First-principles data

Calculations on a slab cut parallel to the (100) plane of BaTiNiAs$_2$ (around 12 Å in thickness) with HISS (remark: doubtful) yield an electron affinity of 3.22 eV.
With HSE06, we obtain for substitutional gadolinium on the lanthanum site ($\mathrm{Gd_{La}}$) in La$_3$Pd$_2$CuAl$_3$ (space group P31m, #157) (substitution level 1/9) a density of states within about 0.4 eV of the Fermi level of 0.427 states/eV per atom, a spin polarisation near the Fermi level of 0.43 %, a net spin moment of the cell of 7.213 μB and a largest spin moment on one atom of 7.143 μB.
Calculations on the (110) surface of Mg4MnPd5 (space group P4/mmm) (6.4 Å film) with HSE06 (remark: not the ground state) yield a work function of 4.04 eV.
Calculations on Fe$_6$ZnInN$_2$ (space group Fm-3m, #225) with AM05 yield a density of states within about 0.4 eV of the Fermi level of 1.022 states/eV per atom, a spin polarisation near the Fermi level of -20.06 % and a largest spin moment on one atom of 1.570 μB.
With rev-vdW-DF2, we obtain for substitutional arsenic on the sulfur site ($\mathrm{As_{S}}$) (site 1 of 4) in SnPtS$_4$ (space group P-3m1, #164) (substitution level 1/24) a calculated widest gap near the Fermi level of 0.270 eV and a calculated gap between filled and empty levels of 0.000 eV.
When Ag (Fm-3m) is measured, the mean surface energy is 1.14 J/m². With SCAN+rVV10, we obtain for 4H-Ag (11-20) (slab thickness = 4.3 Å) (remark: doubtful: it includes the strain energy of another functional's geometry) a surface energy of 1.32 J/m2.
Calculations on substitutional germanium on the arsenic site ($\mathrm{Ge_{As}}$) (site 1 of 2) in Zn$_2$Sn$_2$NAs$_3$ (space group C2, #5) (substitution level 1/12) with r2SCAN yield a net spin moment of the cell of 0.994 μB and a largest spin moment on one atom of 0.235 μB.
Calculations on Cd$_9$Hg$_6$Te$_2$Se$_{13}$ (space group Cm, #8) (near pair) with HSE06 yield a lattice constant a of 14.56 Å, a lattice constant b of 13.19 Å, a lattice constant c of 10.76 Å and a shortest distance between the two Te atoms of 4.449 Å.